[r²SCAN] AgAl4 in I4/m: position of the reflectivity dip = 600 nm, reflectance at the dip = 75 %
[r²SCAN] YMg4Cu2 in Cmmm: position of the reflectivity dip = 460 nm, reflectance at the dip = 64 %
[r²SCAN] tetragonal VRu₃Si₂ in P4/mmm: position of the reflectivity dip = 720 nm, reflectance at the dip = 47 %
[r²SCAN] cubic MgRhCuIn in F4̄3m: position of the reflectivity dip = 480 nm, reflectance at the dip = 34 %
[r²SCAN] monoclinic Ti₅NbN₆ in C2/m: position of the reflectivity dip = 400 nm, reflectance at the dip = 13 %
[r²SCAN] CrTiN in P4/nmm: position of the reflectivity dip = 740 nm, reflectance at the dip = 43 %
[r²SCAN] trigonal BaYPd₂As₂ in P3̄m1: position of the reflectivity dip = 420 nm, reflectance at the dip = 25 %
[r²SCAN] orthorhombic Sr₃Zn₄Sn₄ in Immm: position of the reflectivity dip = 560 nm, reflectance at the dip = 45 %
[r²SCAN] cubic In₈IrO₈ in Fm3̄m: position of the reflectivity dip = 630 nm, reflectance at the dip = 15 %
[r²SCAN] tetragonal Sc₄TiN₄ in I4/m: position of the reflectivity dip = 580 nm, reflectance at the dip = 21 %
[r²SCAN] tetragonal Yb₂AlSi₂ in P4/mbm: position of the reflectivity dip = 580 nm, reflectance at the dip = 42 %
[r²SCAN] tetragonal MgPdPt₄As in P4/mmm: position of the reflectivity dip = 660 nm, reflectance at the dip = 59 %
[r²SCAN] cubic Zr₁₂Co₆In in Im3̄: position of the reflectivity dip = 540 nm, reflectance at the dip = 53 %
[r²SCAN] orthorhombic Ca₅Cu₂Sn₅ in Immm: position of the reflectivity dip = 730 nm, reflectance at the dip = 40 %
[r²SCAN] V6MoRh in Cmmm: position of the reflectivity dip = 450 nm, reflectance at the dip = 56 %
[r²SCAN] tetragonal Sr₂Au₅Ga₂ in P4/mmm: position of the reflectivity dip = 520 nm, reflectance at the dip = 52 %